Computed values

crystal & symmetry & system & method & remark & ΔQ (-1/-2) [amu^½ Å] & maximum atomic displacement between charge states -1 and -2 [Å] \\
\hline
4H-SiC & P63mc & Al on Si's site next to a vacancy of C, on the hexagonal site of Si and the quasi-cubic site of C, net spin 0 μB at charge -1 and 1 μB at charge -2, in a metastable form at charge -1 & DD-r2SCAN & the spin is unsure & 1.91 & 0.23 \\